DFT results

Task: estimate the r²SCAN+SOC result for monoclinic MoYN3 (C2/c).
Answer: valence spin splitting 0.00 meV, valence spin splitting coefficient α 0.00 eV Å, conduction spin splitting 0.00 meV and conduction spin splitting coefficient α 0.00 eV Å

Task: estimate the r²SCAN+SOC result for monoclinic C4H7N3O5S (Cc).
Answer: valence spin splitting 0.00 meV and conduction spin splitting 0.00 meV

Q: What does r²SCAN+SOC give for orthorhombic WSrON2 (Pca21)?
A: The valence spin splitting is 0.00 meV, the conduction spin splitting is 66 meV and the conduction spin splitting coefficient α is 0.41 eV Å.

Task: estimate the r²SCAN+SOC result for triclinic C12H18Cu4I4N4 (P-1).
Answer: valence spin splitting 0.00 meV, valence spin splitting coefficient α 0.00 eV Å, conduction spin splitting 0.00 meV and conduction spin splitting coefficient α 0.00 eV Å

Q: What does r²SCAN+SOC give for hexagonal Cr3Ag8O12I2 (P63/m)?
A: The valence spin splitting is 0.00 meV, the valence spin splitting coefficient α is 0.00 eV Å, the conduction spin splitting is 0.00 meV and the conduction spin splitting coefficient α is 0.00 eV Å.

Task: estimate the r²SCAN+SOC result for orthorhombic PtK2Te2 (Immm).
Answer: valence spin splitting 0.00 meV, valence spin splitting coefficient α 0.00 eV Å, conduction spin splitting 0.00 meV and conduction spin splitting coefficient α 0.00 eV Å

Q: What does r²SCAN+SOC give for orthorhombic AuCsO2 (Cmcm)?
A: The valence spin splitting is 0.00 meV, the valence spin splitting coefficient α is 0.00 eV Å, the conduction spin splitting is 0.00 meV and the conduction spin splitting coefficient α is 0.00 eV Å.

Q: What does r²SCAN+SOC give for monoclinic Mo3Zn2K2O12 (P21/c)?
A: The valence spin splitting is 0.00 meV, the valence spin splitting coefficient α is 0.00 eV Å, the conduction spin splitting is 0.00 meV and the conduction spin splitting coefficient α is 0.00 eV Å.

Q: What does r²SCAN+SOC give for orthorhombic K3AsSe4 (Pnma)?
A: The valence spin splitting is 0.00 meV, the valence spin splitting coefficient α is 0.00 eV Å, the conduction spin splitting is 0.00 meV and the conduction spin splitting coefficient α is 0.00 eV Å.

Task: estimate the r²SCAN+SOC result for monoclinic CaH2P4O12 (P21/c).
Answer: valence spin splitting 0.00 meV, valence spin splitting coefficient α 0.00 eV Å, conduction spin splitting 0.00 meV and conduction spin splitting coefficient α 0.00 eV Å

Q: What does r²SCAN+SOC give for SrLa2ZrO6 (R3)?
A: The valence spin splitting is 34 meV, the conduction spin splitting is 0.00 meV and the conduction spin splitting coefficient α is 0.06 eV Å.

Q: What does r²SCAN+SOC give for tetragonal potassium hexabromostannate(IV) (P4/mnc)?
A: The valence spin splitting is 0.00 meV, the valence spin splitting coefficient α is 0.00 eV Å, the conduction spin splitting is 0.00 meV and the conduction spin splitting coefficient α is 0.00 eV Å.

Q: What does r²SCAN+SOC give for monoclinic KS2AtO8 (C2/m)?
A: The valence spin splitting is 0.00 meV, the valence spin splitting coefficient α is 0.00 eV Å, the conduction spin splitting is 0.00 meV and the conduction spin splitting coefficient α is 0.00 eV Å.

Task: estimate the r²SCAN+SOC result for tetragonal RaHAt (P4/nmm).
Answer: valence spin splitting 0.00 meV, valence spin splitting coefficient α 0.00 eV Å, conduction spin splitting 0.00 meV and conduction spin splitting coefficient α 0.00 eV Å

Task: estimate the r²SCAN+SOC result for monoclinic TiCl4·5H2O (C2/c).
Answer: valence spin splitting 0.00 meV, valence spin splitting coefficient α 0.00 eV Å, conduction spin splitting 0.00 meV and conduction spin splitting coefficient α 0.00 eV Å

Q: What does r²SCAN+SOC give for triclinic C15H12ClNO5 (P-1)?
A: The valence spin splitting is 0.00 meV, the valence spin splitting coefficient α is 0.00 eV Å, the conduction spin splitting is 0.00 meV and the conduction spin splitting coefficient α is 0.00 eV Å.